DFT results

r²SCAN run on CaRu2Zn3 (space group P6/mmm, #191) finished: absorption cross section per unit volume of a small sphere in water from 400 to 700 nm = 19 μm²/μm³, absorption cross section per unit volume of a small sphere in water from 700 to 1350 nm = 5.6 μm²/μm³
r²SCAN run on Ru3PtAl4 (space group Pmmm, #47) finished: absorption cross section per unit volume of a small sphere in water from 400 to 700 nm = 17 μm²/μm³, absorption cross section per unit volume of a small sphere in water from 700 to 1350 nm = 11 μm²/μm³
r²SCAN run on Zr2Ta3Ir (space group P63/mmc, #194) finished: absorption cross section per unit volume of a small sphere in water from 400 to 700 nm = 14 μm²/μm³, absorption cross section per unit volume of a small sphere in water from 700 to 1350 nm = 3.4 μm²/μm³
r²SCAN run on YSc2Ag6 (space group C2/m, #12) finished: absorption cross section per unit volume of a small sphere in water from 400 to 700 nm = 20 μm²/μm³, absorption cross section per unit volume of a small sphere in water from 700 to 1350 nm = 6.2 μm²/μm³